First-principles data

- perovskite compound SrTiO3, (111) film clamped to the lattice of SrVO3, space group P-1, pseudocubic axes a ≤ b ≤ c, single domain at 0 K and fixed strain: LDA (remark: the same calculation in r2SCAN+rVV10 missed its lab check; functionals disagree over twofold along one direction; omits the quantum motion that keeps real SrTiO3 non-polar) mean static permittivity 190, static permittivity normal to the film 224, static permittivity along a 192, static permittivity along b 196, static permittivity along c 182
- methylated amorphous SiO2 (a model of SiOCH), with 2.8 Si-CH3 and 1.4 OH per nm², reaction O-H* + TiBr4 → O-TiBr3* + HBr, 1.45 nm² cell: rev-vdW-DF2//r2SCAN+rVV10 (remark: not checked against measurements; one patch of a glass that a learned potential made; the slab may have a lower form) reaction energy (from the separated reactants to the adsorbed products) -0.46 eV, reaction energy (from the separated reactants to the separated products) -0.17 eV, reaction energy (from the separated reactants to the separated products, with the surface annealed) -0.27 eV, desorption energy of the gaseous product 0.29 eV
- a-InGaZnO (In:Ga:Zn = 5:1:3), O atom (bonded to 3 In and 1 Zn; to 3 In without the defect; 3.72 Å from the defect) at an O vacancy (charge 0; the missing O was bonded to 3 In; nearest metals In at 2.0 Å, Zn at 2.2 Å, In at 2.4 Å, In at 2.5 Å and In at 2.9 Å): HSE06 on r2SCAN geometries (remark: such values missed their lab check; a learned potential made the glass; the structure isn't a minimum in HSE06; it may ionize in a larger cell) quadrupole coupling C_Q of ¹⁷O -3.16 MHz
- ruthenium aluminide (RuAl) (Pm-3m, #221), vacancy-assisted Ni migration, on Ru's site, paired with a vacancy of Ru, rich limits set by the pure elements or spontaneous vacancies, ignoring other compounds: optB86b-vdW on r2SCAN geometries (remark: the same calculation in r2SCAN missed its lab check; diffusion in real samples may be far faster) activation energy of diffusion with equilibrium vacancies (Ru-rich) 3.86 eV, activation energy of diffusion with equilibrium vacancies (Al-rich) 2.61 eV
- hcp Ru(0001) / 7.2 C atoms per nm² / CsCl-type RuAl(110) junction, listed from the bottom up, matched at 15:8 surface cells, strained by up to 2%, close-packed rows parallel: RPBE (remark: the same calculation in r2SCAN missed its lab check; an idealized interface) work of separation (at the weakest cut) 3.14 J/m²
- regular Si-O bond near the interface of nitrided SiO2 on Si(001), 0.9 Å into the amorphous SiO2 from interface 1, total charge 0, reaction: among the atoms of Si-O + H2, a step that breaks H-H and forms Si-H and O-H: r2SCAN (remark: one path at one site in one model; not checked against measurements) energy of the initial state relative to the neutral site alone and H2 in the gas -0.01 eV, energy of the final state relative to the neutral site alone and H2 in the gas 2.33 eV
- amorphous Al2O3 with 7.2 OH per nm², MoCl5 adsorbed on a full inhibitor layer of butyl(dimethylamino)dimethylsilane (bound by SiMe2(nBu)(NMe2) + H* → SiC6H15* + C2H7N; 2.7 per nm²), 1.11 nm² cell: optB88-vdW//r2SCAN+rVV10 (remark: not checked against measurements; one patch of a glass that a learned potential made; the slab has a lower form) molecular adsorption energy (negative if bound) -0.83 eV
- gaseous C2F3Cl, name: chlorotrifluoroethylene: binary-encounter-Bethe (BEB) theory on Hartree-Fock orbitals with an ωB97M-V threshold peak total electron-impact ionization cross section 8.48 Å²
- conversion of adsorbed HfCl4 and adsorbed hydrogen into adsorbed HfCl3 and adsorbed HCl on Hf/N-terminated HfN(100): harmonic transition-state theory on rev-vdW-DF2 (remark: this method missed its lab check on barriers; the program warned about an electronic state; freeing the products takes more than this barrier; probably too high; only an estimate, as no saddle converged; a reactant or product has no intact minimum) log10 of the forward rate constant in s⁻¹ (200 °C, per site at unit coverages) -16.6, log10 of the forward rate constant in s⁻¹ (300 °C, per site at unit coverages) -11.1, log10 of the forward rate constant in s⁻¹ (400 °C, per site at unit coverages) -7.2
- CH3NCH adsorbed on Co(0001): optB88-vdW//rev-vdW-DF2 (remark: the same calculation in rev-vdW-DF2 missed its lab check) formation energy (against CH4(g), NH3(g) and H2(g)) 1.77 eV
- gaseous GaH(OMe), name: hydrido(methoxo)gallium: binary-encounter-Bethe (BEB) theory on Hartree-Fock orbitals with an ωB97M-V threshold (remark: not checked against measurements) peak total electron-impact ionization cross section 7.79 Å², electron energy at the peak of the ionization cross section 80 eV
- t-ZrO2 (110) slab in vacuum (P42/nmc, 6 cation layers), indexed on a 3.6 × 3.6 × 5.2 Å cell, with 1 × (3 O replaced by 2 N) on each face per 26 Å² cell: HSE06 on r2SCAN+rVV10 geometries (remark: this method missed its lab check; it may have no barrier to the lower form; only metastable; the k-mesh can miss a band edge) ionisation energy (from the bulk band edge, face with the higher vacuum level) 9.02 eV, ionisation energy (from the bulk band edge, face with the lower vacuum level) 7.18 eV